DFT results

A beryllium substitutional on boron in KCa<sub>4</sub>(BO<sub>3</sub>)<sub>3</sub> (Ama2) (on the 4b lattice site at 0.25, 0.33, 0.82) was studied in r2SCAN with HSE06 band edges, where its (0/+) level relative to the valence band maximum equals 0.91 eV, its (0/+) level's depth below the conduction band minimum equals 5.57 eV, its (-/0) level relative to the valence band maximum equals 0.95 eV and its (-/0) level's depth below the conduction band minimum equals 5.54 eV. Within DD-RSH-CAM, the zirconium self-interstitial in La<sub>2</sub>Zr<sub>2</sub>O<sub>7</sub> (lanthanum zirconate) (Fd-3m) is found to have a (3+/4+) level relative to the valence band maximum of 4.70 eV, a (3+/4+) level's depth below the conduction band minimum of 2.03 eV, a (2+/3+) level relative to the valence band maximum of 4.76 eV, a (2+/3+) level's depth below the conduction band minimum of 1.97 eV, a (2-/2+) level relative to the valence band maximum of 5.39 eV and a (2-/2+) level's depth below the conduction band minimum of 1.33 eV. The (103) surface of LaRu2Si2 (I4/mmm) (ending in Ru over Si) was studied in r2SCAN, where its displacement of surface ruthenium atoms away from the middle of the slab equals -0.18 angstrom. Within r2SCAN, a neutral oxygen vacancy in YSc<sub>3</sub>O<sub>6</sub> (yttrium scandium oxide) (Ia-3) (O-rich growth conditions) is found to have a defect formation energy without geometry optimisation of 7.04 eV and a net moment change of 0.0 μB. Within r2SCAN with HSE06 band edges, an erbium substitutional on cadmium in Cd<sub>2</sub>B<sub>2</sub>O<sub>5</sub> (cadmium pyroborate) (P-1) (most favourable growth environment for this defect, position 2i, (x, y, z) = (0.25, 0.78, 0.63)) is found to have an E<sub>f</sub>(q = +1, E<sub>F</sub> = E<sub>VBM</sub>) of -2.73 eV, an E<sub>f</sub>(q = 0, E<sub>F</sub> = E<sub>VBM</sub>) of 1.55 eV and an E<sub>f</sub>(q = -1, E<sub>F</sub> = E<sub>VBM</sub>) of 6.32 eV. Within r2SCAN+rVV10 with HSE06 band edges, the oxygen self-interstitial in Hg<sub>2</sub>GeO<sub>4</sub> (Fddd) (remark: further charges may be stable) is found to have a (+/2+) level relative to the valence band maximum of 0.36 eV, a (+/2+) level's depth below the conduction band minimum of 1.93 eV, a (0/+) level relative to the valence band maximum of 0.84 eV, a (0/+) level's depth below the conduction band minimum of 1.45 eV, a (2-/0) level relative to the valence band maximum of 1.85 eV and a (2-/0) level's depth below the conduction band minimum of 0.43 eV. A small electron polaron in Cd<sub>4</sub>OS<sub>3</sub> (Pmn2<sub>1</sub>) was studied in r2SCAN (remark: no self-trapped carrier was found), where its trapping energy equals 0.00 eV. Within r2SCAN, the (103) surface of Fe2Al3 (I4/mmm) (ending in Al over Fe) is found to have a work function φ of 4.23 eV. Within r2SCAN, a random solid solution of Ba<sub>0.5</sub>Y<sub>0.5</sub>Si (Cmcm) is found to have an E<sub>form</sub> of -0.56 eV per atom. A pair made of a zirconium substitutional on gallium and the oxygen self-interstitial in β-gallium oxide was studied in PBE0, where its (+/2+) level relative to the valence band maximum equals 1.25 eV and its (-/+) level relative to the valence band maximum equals 2.82 eV. A neutral germanium vacancy in Cd<sub>2</sub>GeSiP<sub>4</sub> (I-4) (Ge-rich growth conditions) was studied in r2SCAN (remark: ends as P on Ge's site beside a vacancy of P), where its net moment change equals 0.0 μB. A phosphorus substitutional on sulfur in Sc<sub>2</sub>S<sub>3</sub> (scandium(III) sulfide) (Fddd) (32h position, fractional coordinates 0.12, 0.37, 0.21) was studied in r2SCAN with HSE06 band edges (remark: further charges may be stable), where its luminescence band width at 300 K for capture of an electron by the defect with charge 0 equals 0.39 eV. A (001) slab of BaMn<sub>2</sub>Bi<sub>2</sub> intermetallic (I4/mmm) (terminated by half a layer of Ba, with Bi beneath) was studied in r2SCAN+rVV10, where its displacement of surface barium atoms away from the middle of the slab equals -0.68 angstrom. An oxygen vacancy in RbSmO<sub>2</sub> (rubidium samarium oxide) (R-3m) was studied in r2SCAN with HSE06 band edges (remark: further charges may be stable), where its number of unpaired electrons in the +2 charge state equals 0.00, its number of unpaired electrons in the +1 charge state equals 1 and its number of unpaired electrons in the 0 charge state equals 0.00. Within r2SCAN with HSE06 band edges, a carbon substitutional on oxygen in KScO<sub>2</sub> (potassium scandium oxide) (R-3m) (remark: further charges may be stable) is found to have a (0/4+) level relative to the valence band maximum of 2.27 eV, a (0/4+) level's depth below the conduction band minimum of 3.10 eV, a (-/0) level relative to the valence band maximum of 3.25 eV, a (-/0) level's depth below the conduction band minimum of 2.12 eV, a (2-/-) level relative to the valence band maximum of 3.85 eV and a (2-/-) level's depth below the conduction band minimum of 1.51 eV. Within r2SCAN+rVV10, β-hafnium nitride bromide (R-3m) is found to have a distance to the convex hull of 0.0 meV/atom, a cohesive energy of the solid of 6.27 eV per atom, a crystallographic density D<sub>x</sub> of 8.23 g/cc and a spin-orbit-corrected formation energy per atom of -1.941 eV per atom.